diamond (C), Sb_C defect, q = +1, n_def = 1 × 10²⁰ cm⁻³, no scattering by free carriers by PBEsol (partly with r2SCAN force constants) + T-matrix and Boltzmann transport (remark: the same calculation in r2SCAN missed its lab check on dopants that give free carriers; from a small supercell, whose images affect the defect strongly) => mean phonon scattering rate at 4 THz due solely to defect-induced IFC changes 0.21 ns⁻¹, mean phonon scattering rate at 6 THz due solely to defect-induced IFC changes 1.1 ns⁻¹, mean phonon scattering rate at 8 THz due solely to defect-induced IFC changes 4.1 ns⁻¹, mean phonon scattering rate at 12 THz due solely to defect-induced IFC changes 37 ns⁻¹, mean phonon scattering rate at 16 THz due solely to defect-induced IFC changes 170 ns⁻¹, mean phonon scattering rate at 24 THz due solely to defect-induced IFC changes 86 ns⁻¹